{"compound": "intermetallic TaPtAl", "space_group": "No. 216", "system": "[110] axis strained by -3.6%, remaining dimensions unchanged", "method": "DFT-PBEsol", "calculated smallest direct gap [eV]": 0.202}
{"compound": "In2Al2PAs3", "space_group": "No. 156", "system": "biaxially strained by +2.4% in the (10-10) plane, cell otherwise fixed", "method": "DFT-PBEsol", "remark": "without LO-TO splitting", "highest optical phonon frequency at Γ [cm⁻¹]": 393}
{"compound": "WSnS2Se2", "space_group": "P-6m2", "method": "r2SCAN+D3(BJ)", "unit-cell edge length a [Å]": 3.429, "c [Å]": 12.71, "mass per unit volume [g/cm³]": 6.734, "avg. NN distance rNN [Å]": 2.568}
{"compound": "intermetallic AuAg3", "space_group": "No. 139", "method": "vdW-DF3-opt2", "density of electronic states g(E) within roughly 0.2 eV on either side of the Fermi level [states/eV per atom]": 0.266, "mean Fermi velocity ⟨vF⟩ [10⁵ m/s]": 12.78}